linear response in r²SCAN gives β-molybdenum monoboride (spin-orbit: if heavy) a r2SCAN electron-phonon coupling constant λ including any spin-orbit correction of 0.58. linear response in r²SCAN predicts that Al3Si (aluminum silicide) (Pm-3m, #221) (spin-orbit: if heavy) has a r2SCAN electron-phonon coupling constant λ including any spin-orbit correction of 0.73. linear response in r²SCAN gives YB2C2 (Pbam) (spin-orbit: if heavy) a r2SCAN electron-phonon coupling constant λ including any spin-orbit correction of 0.35. linear response in r²SCAN predicts that ScZr3N3 (Cm) (spin-orbit: if heavy) has a r2SCAN electron-phonon coupling constant λ including any spin-orbit correction of 0.33. linear response in r²SCAN gives LiAgGe (lithium silver germanide) (P63/mmc, #194) (spin-orbit: if heavy) a r2SCAN electron-phonon coupling constant λ including any spin-orbit correction of 0.86. linear response in r²SCAN predicts that Ba4As3 (barium arsenide) (I-43d, #220) (spin-orbit: if heavy) (remark: relaxed again to a volume 9% larger than its try's) has a r2SCAN electron-phonon coupling constant λ including any spin-orbit correction of 0.47. linear response in r²SCAN gives ScGe (Cmcm) a r2SCAN electron-phonon coupling constant λ including any spin-orbit correction of 0.27. linear response in r²SCAN gives Nb4Sc3C3N4 (R-3m, #166) (spin-orbit: if heavy) a r2SCAN electron-phonon coupling constant λ including any spin-orbit correction of 0.93. linear response in r²SCAN predicts that ScNb5C6 (scandium niobium carbide) (C2/m, #12) (spin-orbit: if heavy) has a r2SCAN electron-phonon coupling constant λ including any spin-orbit correction of 0.69. linear response in r²SCAN predicts that the Sr-La compound Sr2La (P4/nmm, #129) (spin-orbit: if heavy) has a r2SCAN electron-phonon coupling constant λ including any spin-orbit correction of 0.51. linear response in r²SCAN gives CaRh2P2 (calcium rhodium phosphide) (I4/mmm, #139) (spin-orbit: if heavy) a r2SCAN electron-phonon coupling constant λ including any spin-orbit correction of 0.57. linear response in r²SCAN predicts that K3Sr2P (potassium strontium phosphide) (R-3m, #166) (spin-orbit: if heavy) has a r2SCAN electron-phonon coupling constant λ including any spin-orbit correction of 0.18. linear response in r²SCAN predicts that the Ru-Rh compound RuRh3 (R-3m, #166) (spin-orbit: if heavy) has a r2SCAN electron-phonon coupling constant λ including any spin-orbit correction of 0.47.